an S vacancy near the interface of amorphous Al2O3 on monolayer MoS2, 1.5 Å into the monolayer MoS2 from interface 2, at a site bonded to 3 Mo; HSE06+D3(BJ) (remark: one site in one model; this method missed its lab check); transition level above valence band of monolayer MoS2 (+1/0) 0.13 eV; transition level below conduction band of monolayer MoS2 (+1/0) 1.99 eV; transition level above valence band of amorphous Al2O3 (+1/0) 1.26 eV; transition level below conduction band of amorphous Al2O3 (+1/0) 4.18 eV
•O=Hf2 center near the interface of a-HfO$_2$ with single-layer MoS$_2$, distance from interface 1 into the amorphous HfO$_2$: 1.2 Å; TASK (remark: one site in one model; the same calculation in HSE06 missed its lab check); transition level above valence band of monolayer MoS2 (0/-1) 0.15 eV